Task: estimate the AM05 result for Pb3SnSe3Te in Amm2.
Answer: reflectivity at 589 nm 63.95 %, n at 589 nm 5.712, k at 589 nm 4.280, n at 193 nm 1.291 and k at 193 nm 1.300

Q: What does TM give for Nb3Co2NiSi3 in P3m1 (+2% uniaxial strain along [0001])?
A: The reflectivity at 589 nm is 53.39 %, the n at 589 nm is 5.005, the k at 589 nm is 2.626, the n at 193 nm is 1.472 and the k at 193 nm is 2.621.

Q: What does r2SCAN give for Al<sub>3</sub>Au<sub>2</sub>HfPtZr<sub>2</sub> in No. 38?
A: The reflectivity at 589 nm is 51.21 %, the n at 589 nm is 3.581, the k at 589 nm is 2.894, the n at 193 nm is 1.915 and the k at 193 nm is 2.139.

In the lab, ZnSe (F-43m) shows a refractive index of 2.43 (below the gap).
Q: What does rev-vdW-DF2 give for ZnSe (zinc selenide) in No. 139?
A: The reflectivity at 589 nm is 34.78 %, the n at 589 nm is 3.729, the k at 589 nm is 0.712, the n at 193 nm is 1.490 and the k at 193 nm is 1.919.

Task: estimate the PBEsol result for Ba2Ag4CuGe3 in P-4m2 (+1.5% biaxial strain in the (001) plane).
Answer: reflectivity at 589 nm 57.24 %, n at 589 nm 2.118, k at 589 nm 3.177, n at 193 nm 1.121 and k at 193 nm 1.790

Task: estimate the PBEsol result for N<sub>4</sub>Sc<sub>2</sub>Zr<sub>3</sub> in No. 164.
Answer: reflectivity at 589 nm 43.81 %, n at 589 nm 1.627, k at 589 nm 2.164, n at 193 nm 2.190 and k at 193 nm 1.710

Task: estimate the PBEsol result for C<sub>2</sub>CdTlZr<sub>4</sub> in No. 187.
Answer: reflectivity at 589 nm 49.74 %, n at 589 nm 3.142, k at 589 nm 2.802, n at 193 nm 1.662 and k at 193 nm 2.291

Task: estimate the WC result for tetragonal RuTa (-0.75% uniaxial deformation along [001]).
Answer: reflectivity at 589 nm 52.30 %, n at 589 nm 4.271, k at 589 nm 2.834, n at 193 nm 1.243 and k at 193 nm 3.153

Q: What does PBEsol give for AlBIn<sub>2</sub>Sb<sub>4</sub> in No. 38?
A: The reflectivity at 589 nm is 42.54 %, the n at 589 nm is 4.326, the k at 589 nm is 1.323, the n at 193 nm is 0.775 and the k at 193 nm is 2.213.

Task: estimate the r2SCAN result for Ge<sub>2</sub>Pd<sub>2</sub>Y in No. 139.
Answer: reflectivity at 589 nm 48.10 %, n at 589 nm 1.858, k at 589 nm 2.480, n at 193 nm 1.749 and k at 193 nm 1.865

Q: What does LDA give for NbAu in P4/mmm?
A: The reflectivity at 589 nm is 60.12 %, the n at 589 nm is 2.346, the k at 589 nm is 3.512, the n at 193 nm is 2.028, the k at 193 nm is 2.631 and the lowest zone-centre optic mode frequency (negative when imaginary) is 143.7 cm-1.

Task: estimate the PBEsol result for Pd<sub>3</sub>Sn in No. 194.
Answer: reflectivity at 589 nm 63.86 %, n at 589 nm 2.459, k at 589 nm 3.905, n at 193 nm 1.462 and k at 193 nm 1.764

Q: What does PBEsol give for CsFeIO<sub>6</sub> in No. 149 (pressure: 5 GPa) (remark: doubtful: two programs disagree under PBEsol)?
A: The reflectivity at 589 nm is 24.42 % and the k at 193 nm is 0.830.

Q: What does r2SCAN give for Al<sub>3</sub>NiPt<sub>2</sub> in No. 122?
A: The reflectivity at 589 nm is 61.83 %, the n at 589 nm is 2.643, the k at 589 nm is 3.798, the n at 193 nm is 1.244 and the k at 193 nm is 1.892.

Q: What does PBEsol give for AlAu<sub>5</sub>NiRu in No. 25 (same cell size and shape as RuNiCu<sub>5</sub>Al)?
A: The reflectivity at 589 nm is 60.40 %, the n at 589 nm is 2.784, the k at 589 nm is 3.715, the n at 193 nm is 1.795 and the k at 193 nm is 1.611.

Task: estimate the TM result for GaLiPtTi in No. 215.
Answer: reflectivity at 589 nm 50.69 %, n at 589 nm 4.004, k at 589 nm 2.728, n at 193 nm 1.345 and k at 193 nm 2.297